Simulation summary

Task: estimate the rVV10 result for SnPt3Se8 [C2/m].
Answer: volume 23.0 Å³ per atom

Task: estimate the DFT (r2SCAN) result for NbW [Cmmm] (remark: without LO-TO splitting).
Answer: top optical phonon 231 cm⁻¹

Task: estimate the DFT (LDA) result for RhCu2 [P-62m] (remark: doubtful: it includes the strain energy of another functional's geometry).
Answer: energy of formation 0.21 eV per atom

Q: What does hybrid DFT (HSE06) give for V3Rh5 [Amm2]?
A: The volume is 13.2 Å³ per atom.